DFT results

At the GGA-PBEsol level, Mn1 W4(100) in I4/m (6.9 Å thick layer) shows a work function of 4.16 eV.
According to vdW-DF-cx, L1₂-ordered Pd$_{3}$Ag(111) (4.5 Å thick layer) has a work function of 5.19 eV.
At the GGA-PBEsol level, Al1 Au3 Ga2(001) in Pmmn (10.5 Å thick layer) shows a work function of 4.25 eV.
According to r2SCAN+rVV10+SOC, Ag8 Au2 In1(110) in C2/m (7.9 Å thick layer) has a work function of 4.29 eV.
At the LDA level, Bi2 Sc6 Zn1(10$\bar{1}$0) in P$\bar{6}$2m (20.2 Å thick layer) shows a work function of 3.56 eV.
According to HSE, Ni3 Sr2(100) in Immm (4.2 Å thick layer) has a work function of 2.69 eV.
According to optB86b-vdW, the (100) surface of SrMg2PtGe in I4mm (8.8 Å film) has a work function of 3.60 eV.
According to r²SCAN, Co1 Pt1 Zr4(110) in P4/mcc (9.1 Å thick layer) has a work function of 3.28 eV.
According to r²SCAN, B2 C1 Co2 Gd1(100) in I4/mmm (3.5 Å thick layer) (remark: doubtful) has a work function of 3.71 eV.
According to r2SCAN+SOC, Ge1 Ta1(001) in P2$_{1}$3 (10.2 Å thick layer) has a work function of 4.21 eV.
At the HSE level, a (010)-oriented slab of Ca1 Cu2 Mg2 (approximately 9 Å thick, indexed in the ordered unit cell, with Cd on the outermost Mg sites) shows a work function of 3.33 eV.
At the WC level, Ag1 Fe1 Sc2(110) in P4/mmm (4.4 Å thick layer) (remark: doubtful) shows a work function of 2.42 eV.
At the HSE level, Ni1 P1 Pd1(100) in P4/nmm (7.1 Å thick layer) shows a work function of 5.15 eV.
At the HSE level, Fe5 Ge1 Ni6(001) in Immm (15.7 Å thick layer) shows a work function of 4.43 eV.
At the HSE level, the (001) surface of Cu2In in Cmcm (6.4 Å film) shows a work function of 4.32 eV.
According to r2SCAN+SOC, Mo3 Nb2 Ti1(101) in P4/mmm (12.0 Å thick layer) has a work function of 3.63 eV.
According to r²SCAN, the (11-20) surface of AgZnGa in P3m1 (4.4 Å film) has a work function of 4.36 eV.
According to BEEF-vdW, Hf1 In4 Pd5(110) in P4/mmm (7.0 Å thick layer) has a work function of 4.53 eV.
According to TASK, In1 Pd2 Sn1 Sr1(100) in P4/nmm (9.3 Å thick layer) has a work function of 3.40 eV.
According to HSE, Al1 Co2 Si2(10$\bar{1}$0) in P$\bar{3}$m1 (6.7 Å thick layer) has a work function of 4.65 eV.
At the r²SCAN level, the (0001) surface of Ti6Al2O in P-3m1 (4.6 Å film) shows a work function of 4.57 eV.
According to PBEsol+SOC, Fe2 Ni1 W1(100) in I$\bar{4}$m2 (3.6 Å thick layer) has a work function of 4.63 eV.
At the vdW-DF3-opt1 level, Al1 In1 La1(11$\bar{2}$0) in P$\bar{6}$m2 (11.9 Å thick layer) shows a work function of 4.01 eV.
Measurements on Ni (Fm-3m) find a work function of 5.04 eV. According to GGA-PBEsol, Ni(10$\bar{1}$1) in R$\bar{3}$m (10.5 Å thick layer) has a work function of 5.11 eV.
According to r2SCAN+D3(BJ), Au1 Ga3 Rh1(110) in C2/m (13.1 Å thick layer) has a work function of 4.59 eV.
At the r²SCAN level, Ag2 Al1 Ga1 Y1(100) in P4/nmm (6.2 Å thick layer) (remark: doubtful) shows a work function of 3.96 eV.
At the LDA level, a (010)-oriented slab of Nb3 Ru1 (film thickness ~9 Å, {110}-oriented with respect to the parent cubic axes) shows a work function of 4.71 eV.
At the HSE level, the (11-20) surface of Ba4Rh2AuZn in P-6m2 (4.5 Å film) shows a work function of 2.49 eV.
According to N12, In1 Ni1 Pd1 Y1(110) in F$\bar{4}$3m (9.3 Å thick layer) has a work function of 3.04 eV.
At the r²SCAN level, Cu1 Sc2 Y1(110) in Cmcm (4.2 Å thick layer) shows a work function of 3.01 eV.
According to HSE12, La1 Se1 Sn1(100) in P4/nmm (16.7 Å thick layer) has a work function of 3.60 eV.
At the HISS+SOC level, C4 Nb1 Ta4(001) in I4/m (6.7 Å thick layer) shows a work function of 3.50 eV.